Calculated properties

compound	space group	system	method	remark	result
intermetallic Rh3Sn4	No. 166	-	SevenNet-l3i5 (machine-learned potential)	doubtful: the cell is unstable against strain in DFT	elastic constant C11 121.8 GPa; elastic constant C12 112.3 GPa; elastic constant C13 75.56 GPa; elastic constant C33 106.8 GPa; elastic constant C44 -1.73 GPa
intermetallic NiPtPdCu	No. 216	-	PET-OMat-S (machine-learned potential)	doubtful: the cell is unstable against strain in DFT	elastic constant C11 170.9 GPa; elastic constant C12 187.9 GPa; elastic constant C44 108.7 GPa
indium copper bismuth antimonide (In2Cu2BiSb)	No. 115	-	PET-MAD-S 1.6 (machine-learned potential)	-	elastic constant C11 78.19 GPa; elastic constant C12 76.24 GPa; elastic constant C13 51.82 GPa; elastic constant C33 101.4 GPa; elastic constant C44 -1.75 GPa
NaCl-type uranium antimonide	-	-	PET-OMat-S (machine-learned potential)	-	elastic constant C11 174.6 GPa; elastic constant C12 3.14 GPa; elastic constant C44 -0.24 GPa
intermetallic Nb8Cr	No. 139	-	PET-OMat-S (machine-learned potential)	-	elastic constant C11 235.2 GPa; elastic constant C12 143.3 GPa; elastic constant C13 144.6 GPa; elastic constant C33 239.5 GPa; elastic constant C44 -2.94 GPa
palladium germanide (Pd2Ge)	No. 194	-	r2SCAN meta-GGA	doubtful: the cell is unstable against strain in DFT	elastic constant C11 208.1 GPa; elastic constant C12 219.4 GPa; elastic constant C13 127.8 GPa; elastic constant C33 190.3 GPa; elastic constant C44 35.76 GPa
Ra2SH2	I4/mmm	-	PET-MAD-S 1.6 (machine-learned potential)	-	elastic constant C11 74.81 GPa; elastic constant C12 14.82 GPa; elastic constant C13 26.00 GPa; elastic constant C33 78.83 GPa; elastic constant C44 -9.72 GPa
AgAuNiBi	P3m1	-	PET-OMat-S (machine-learned potential)	-	elastic constant C11 68.99 GPa; elastic constant C12 69.09 GPa; elastic constant C13 80.49 GPa; elastic constant C33 121.6 GPa; elastic constant C44 -12.50 GPa
sodium barium cadmium arsenide (NaBaCdAs)	No. 129	constrained to the NaBaCdSb lattice	r2SCAN meta-GGA	-	elastic constant C11 8.80 GPa; elastic constant C12 33.42 GPa; elastic constant C13 7.48 GPa; elastic constant C33 19.45 GPa; elastic constant C44 4.35 GPa
intermetallic Cu2Au2Sn	No. 156	-	PET-MAD-S 1.6 (machine-learned potential)	-	elastic constant C11 120.0 GPa; elastic constant C12 114.3 GPa; elastic constant C13 76.65 GPa; elastic constant C33 180.9 GPa; elastic constant C44 20.64 GPa
Zr6GeSi	No. 187	-	PET-OMAD-S (machine-learned potential)	-	elastic constant C11 91.98 GPa; elastic constant C12 175.7 GPa; elastic constant C13 66.74 GPa; elastic constant C33 192.9 GPa; elastic constant C44 47.39 GPa
strontium yttrium oxide (Sr2Y2O5)	No. 123	-	SevenNet-l3i5+D3(BJ) (machine-learned potential)	doubtful: the cell is unstable against strain in DFT	elastic constant C11 121.5 GPa; elastic constant C12 165.8 GPa; elastic constant C13 53.46 GPa; elastic constant C33 124.2 GPa; elastic constant C44 24.77 GPa
intermetallic Hf2VPt	No. 123	-	HSE06 hybrid DFT	doubtful: differences from other cells or methods may come from unequal k-meshes, smearings or other settings	elastic constant C11 158.9 GPa; elastic constant C12 218.9 GPa; elastic constant C13 122.2 GPa; elastic constant C33 239.2 GPa; elastic constant C44 69.31 GPa
intermetallic Au3Bi	No. 139	-	DFT (PBEsol)	doubtful: the cell is unstable against strain in DFT	elastic constant C11 114.9 GPa; elastic constant C12 140.2 GPa; elastic constant C13 112.8 GPa; elastic constant C33 141.3 GPa; elastic constant C44 -11.99 GPa
Fe2PtB2	P4/mbm	-	DFT (PBEsol)	-	elastic constant C11 411.2 GPa; elastic constant C12 194.2 GPa; elastic constant C13 216.6 GPa; elastic constant C33 301.6 GPa; elastic constant C44 147.7 GPa; Poisson's ratio (Voigt–Reuss–Hill average) 0.335
vanadium ditelluride	No. 164	-	r2SCAN+rVV10	doubtful: the cell is unstable against strain in DFT	elastic constant C11 21.93 GPa; elastic constant C12 87.60 GPa; elastic constant C13 24.33 GPa; elastic constant C33 33.29 GPa; elastic constant C44 24.26 GPa
cadmium niobium fluoride (CdNbF6)	No. 225	constrained to the PbNbF6 lattice	DFT (PBEsol)	-	elastic constant C11 47.02 GPa; elastic constant C12 4.38 GPa; elastic constant C44 -1.64 GPa
Ag2SnSTe2	No. 156	-	MACE-MPA-0 (machine-learned potential)	-	elastic constant C11 49.58 GPa; elastic constant C12 63.10 GPa; elastic constant C13 43.43 GPa; elastic constant C33 68.79 GPa; elastic constant C44 0.57 GPa
molybdenum tantalum vanadium carbide (Mo2TaV3C4)	No. 164	-	MACE-MPA-0 (machine-learned potential)	-	elastic constant C11 292.1 GPa; elastic constant C12 81.41 GPa; elastic constant C13 104.5 GPa; elastic constant C33 352.1 GPa; elastic constant C44 -1145 GPa
NaBrF2	R-3m	-	DFT (PBEsol)	doubtful: the cell is unstable against strain in DFT	elastic constant C11 38.20 GPa; elastic constant C12 13.98 GPa; elastic constant C13 21.06 GPa; elastic constant C33 71.69 GPa; elastic constant C44 -5.70 GPa
sodium gold sulfide (NaAuS)	No. 194	-	DFT (PBEsol)	doubtful: the cell is unstable against strain in DFT	elastic constant C11 63.80 GPa; elastic constant C12 158.1 GPa; elastic constant C13 16.59 GPa; elastic constant C33 37.68 GPa; elastic constant C44 10.05 GPa
NpSb	Fm-3m	-	optB88-vdW	doubtful: differences from other cells or methods may come from unequal k-meshes, smearings or other settings	elastic constant C11 144.1 GPa; elastic constant C12 31.39 GPa; elastic constant C44 -17.59 GPa
yttrium nickel thallium germanide (Y2Ni3TlGe4)	No. 115	-	MACE-MPA-0 (machine-learned potential)	-	elastic constant C11 132.8 GPa; elastic constant C12 57.46 GPa; elastic constant C13 79.16 GPa; elastic constant C33 165.9 GPa; elastic constant C44 -58.31 GPa
intermetallic Cu2Al	No. 139	-	SevenNet-l3i5 (machine-learned potential)	-	elastic constant C11 112.3 GPa; elastic constant C12 136.5 GPa; elastic constant C13 116.1 GPa; elastic constant C33 180.2 GPa; elastic constant C44 56.74 GPa
InLaS2	R-3m	-	MACE-MPA-0 (machine-learned potential)	-	elastic constant C11 61.16 GPa; elastic constant C12 18.27 GPa; elastic constant C13 34.18 GPa; elastic constant C33 156.4 GPa; elastic constant C44 -5.68 GPa
FrRb2SbTe4	No. 121	-	PET-MAD-S 1.6 (machine-learned potential)	-	elastic constant C11 21.42 GPa; elastic constant C12 7.56 GPa; elastic constant C13 6.21 GPa; elastic constant C33 19.84 GPa; elastic constant C44 -0.40 GPa
intermetallic ZrNbGa4	No. 191	-	PET-OMat-S (machine-learned potential)	doubtful: the cell is unstable against strain in DFT	elastic constant C11 106.3 GPa; elastic constant C12 124.3 GPa; elastic constant C13 92.75 GPa; elastic constant C33 150.9 GPa; elastic constant C44 60.25 GPa
Y2BiS2	I4/mmm	-	MACE-MPA-0 (machine-learned potential)	doubtful: the cell is unstable against strain in DFT	elastic constant C11 42.21 GPa; elastic constant C12 47.73 GPa; elastic constant C13 26.08 GPa; elastic constant C33 61.15 GPa; elastic constant C44 -25.54 GPa
TiW2Ge2	P4/mbm	-	PET-MAD-S 1.6 (machine-learned potential)	-	elastic constant C11 107.9 GPa; elastic constant C12 253.4 GPa; elastic constant C13 150.4 GPa; elastic constant C33 292.5 GPa; elastic constant C44 119.0 GPa
ZrMo2Si3C6	P3m1	-	PET-OMat-S (machine-learned potential)	-	elastic constant C11 287.1 GPa; elastic constant C12 114.0 GPa; elastic constant C13 127.0 GPa; elastic constant C33 403.9 GPa; elastic constant C44 -43.53 GPa
intermetallic MgNi2Ga	No. 225	constrained to the MgPd2Ga lattice	PET-OMat-S (machine-learned potential)	-	elastic constant C11 49.12 GPa; elastic constant C12 39.47 GPa; elastic constant C44 -3.18 GPa
LaCoSn6	P4/mmm	-	PET-OMat-S (machine-learned potential)	doubtful: the cell is unstable against strain in DFT	elastic constant C11 65.09 GPa; elastic constant C12 59.35 GPa; elastic constant C13 38.32 GPa; elastic constant C33 98.44 GPa; elastic constant C44 -5.12 GPa